1. TaNb<sub>5</sub>Ru<sub>6</sub> [Immm, orthorhombic], (001) facet, slab thickness = 12.6 Å: GGA-PBEsol WF 4.56 eV
2. PbSn<sub>5</sub>Te<sub>6</sub> [C2/m, monoclinic], (010) facet, slab thickness = 6.7 Å: SCAN+rVV10 WF 4.58 eV
3. Au<sub>3</sub>Ag<sub>3</sub>Al<sub>2</sub> [P-62m, hexagonal], (10-10) facet, slab thickness = 18.8 Å: GGA-PBEsol WF 4.68 eV
4. MnCo<sub>2</sub> [Cmcm, orthorhombic], (001) facet, slab thickness = 7.8 Å: GGA-PBEsol (remark: doubtful) WF 5.08 eV
5. Pd<sub>2</sub>Al [Pnma, orthorhombic], (100) facet, slab thickness = 10.8 Å: HSE WF 4.25 eV
6. MoRuNi [P2<sub>1</sub>/m, monoclinic], (010) facet, slab thickness = 10.6 Å: BEEF-vdW WF 4.97 eV
7. PtTa<sub>2</sub>S<sub>4</sub>Se<sub>2</sub>, atomically thin sheet: GAM WF 5.09 eV
8. ZrAg<sub>2</sub>In [P4mm, tetragonal], (110) facet, slab thickness = 6.8 Å: r2SCAN+D3(BJ)-ATM WF 4.12 eV
9. Ta<sub>4</sub>WC<sub>5</sub>, (100)-oriented slab, ~14 Å thick ({211} of the parent cubic lattice), outermost Ta replaced by Hf: HISS WF 3.68 eV
10. LaScAl<sub>2</sub> [P4/mmm, tetragonal], (110) facet, slab thickness = 10.0 Å: GGA-PBEsol WF 3.03 eV
11. Zr<sub>2</sub>WSi<sub>2</sub> [P4/mbm, tetragonal], (100) facet, slab thickness = 6.7 Å: GGA-PBEsol WF 3.97 eV
12. Ti<sub>6</sub>Ga<sub>2</sub>C [Fm-3m, cubic], (111) facet, slab thickness = 18.7 Å: GGA-PBEsol WF 4.28 eV
13. YCuIn [P-62m, hexagonal], (10-10) facet, slab thickness = 19.3 Å: r²SCAN WF 3.35 eV
14. Cr3Pd2 [I4/mmm], (110) surface, 7.8 Å film: LDA (remark: doubtful: the cells may be in different spin or electronic states, so their differences needn't come from the stated change) WF 5.11 eV
15. La<sub>3</sub>Pt<sub>2</sub>NiIn<sub>3</sub> [P-62m, hexagonal], (10-10) facet, slab thickness = 19.7 Å: HSE WF 2.77 eV
16. Pt<sub>2</sub>Cu<sub>13</sub> [P-1, triclinic], (001) facet, slab thickness = 10.9 Å: GGA-PBEsol WF 4.78 eV
17. Ta<sub>2</sub>WB<sub>2</sub>, (100)-oriented slab, ~12 Å thick, indexed on the ordered crystal's axes: HSE12s WF 4.24 eV
18. TiAuAl [P-6m2, hexagonal], (11-20) facet, slab thickness = 4.3 Å: MS-B86bl WF 4.48 eV
19. Y<sub>2</sub>RuFe<sub>3</sub> [P6<sub>3</sub>/mmc, hexagonal], (10-10) facet, slab thickness = 13.1 Å: HSEsol (remark: doubtful) WF 2.85 eV
20. VCoGe [Pnma], (100) surface, 8.9 Å film: GGA-PBEsol WF 4.02 eV
21. TiGa<sub>2</sub>, (001)-oriented slab, thickness: approx. 12 Å: r²SCAN WF 4.11 eV
22. PdZrSb<sub>2</sub> [P4/nmm, tetragonal], (100) facet, slab thickness = 8.5 Å: GGA-PBEsol WF 4.38 eV
23. Ba4Bi2O [I4mm], (100) surface, 13.0 Å film: PBEsol+D3(BJ) (remark: doubtful) WF 1.72 eV
24. SrPdSb [P-6m2], (11-20) surface, 6.8 Å film: HISS+SOC WF 3.98 eV
25. Ti<sub>5</sub>Sb<sub>3</sub>, (101)-oriented slab, thickness: approx. 7 Å: r²SCAN WF 3.98 eV
26. Au2Ag3, (0001) film, about 12 Å thick ({111} on the underlying cubic axes), with Cu for the outermost Ag: LDA+SOC (remark: doubtful) WF 4.84 eV
27. In<sub>4</sub>Bi [C2/m, monoclinic], (010) facet, slab thickness = 4.7 Å: r²SCAN (remark: doubtful) WF 4.39 eV
28. Ca<sub>3</sub>Pt<sub>2</sub>In<sub>3</sub> [P-62m, hexagonal], (10-10) facet, slab thickness = 12.7 Å: HSE WF 2.93 eV
29. RhAs [Pnma, orthorhombic], (100) facet, slab thickness = 8.4 Å: LDA WF 5.07 eV
30. Pt2Pd8Sn [C2/m], (001) surface, 5.9 Å film: HSE WF 5.00 eV
31. RhGe4 [P3121], (10-10) surface, 14.3 Å film: HISS WF 4.56 eV
32. Ag2Zn3Ga2 [C2/m], (001) surface, 6.5 Å film: r²SCAN WF 4.64 eV